Computed values

Li8N2Te (I41md), bromine-on-tellurium substitution, 1 in every 4 substituted
functional: HSE
remark: doubtful: a hybrid seldom loses a moment, so this one has probably kept a false state from its start
theoretical largest spacing between adjacent energy levels near the Fermi level: 2.388 eV
theoretical energy gap between occupied and unoccupied states: 0.000 eV
total spin moment per cell: 0.000 Bohr magnetons
largest single-site spin moment (m_max): 0.000 Bohr magnetons

SrCuScN (P4/nmm)
functional: r²SCAN+D3(BJ)-ATM+SOC
electronic density of states near the Fermi level (within about 0.4 eV): 0.346 states/eV per atom

Al4NP2As (Pmm2)
functional: HSE
theoretical largest spacing between adjacent energy levels near the Fermi level: 1.537 eV
theoretical energy gap between occupied and unoccupied states: 1.537 eV

Co2AlSi2 (P-3m1), zinc-on-aluminum substitution, 1 in every 9 substituted
functional: HSE12
electronic density of states near the Fermi level (within about 0.4 eV): 0.230 states/eV per atom

Mg2TaN3, (100)-cut slab, ~10 Å slab cut parallel to {11-20} of the hexagonal parent structure, with Cd occupying the outermost Mg sites
functional: GGA-PBEsol
average nearest-neighbor distance: 1.986 Å
thickness excluding van der Waals radii: 8.477 Å
d_NN between a substituted site and the rest of the film: 2.150 Å

NiAs-type PtSn
functional: HSEsol
electronic density of states near the Fermi level (within about 0.4 eV): 0.297 states/eV per atom

ScZr3In3, (0001)-cut slab, ~12 Å thick, indexed on the ordered crystal's axes, outermost In replaced by Al
functional: HISS
theoretical energy band gap: 0.0 eV

NiTi(100) surface (P21/m), 11.3 Å thick film
functional: r²SCAN
remark: doubtful: it includes the strain energy of another functional's geometry
surface energy per unit area: 2.3 J m⁻²